Calculated properties

[PET-OMat-S (machine-learned potential)] Pt6CrNb in P4/mmm, Fe_Cr center, site fraction 1/4: substitutional energy = 0.25 eV
[SCAN+rVV10] 2H-BaNiO3 in P63/mmc, Se substituting for Ni, 1 in 6 (remark: doubtful: it includes the strain energy of another functional's geometry): substitutional energy = 1.12 eV
[r²SCAN+D3(BJ)-ATM] D019 WIr3 in P63/mmc, Mg substituting for Ir, 1 in 18: substitutional energy = 0.78 eV
[WC] Ag2HgGeS2Te2 in Fmm2, Br substituting for Te, 1 in 8 (remark: doubtful: it includes the strain energy of another functional's geometry): substitutional energy = -0.34 eV
[PBEsol] Ni2PtSc3 in P4/mmm, Zr_Sc center (8-fold site), site fraction 1/12 (remark: doubtful): substitutional energy = 0.19 eV
[PBEsol] RuSrBa2O6 in R-3, S_O center, site fraction 1/18 (remark: not the ground state): substitutional energy = 2.30 eV
[r2SCAN] Ca3Pd4Al4 in I-42m, Pt substituting for Pd, 1 in 12: substitutional energy = -0.74 eV
[PBEsol] SrCa2Cu9 in C2/m, Fe substituting for Cu (site 2 of 3), 1 in 27: substitutional energy = 1.03 eV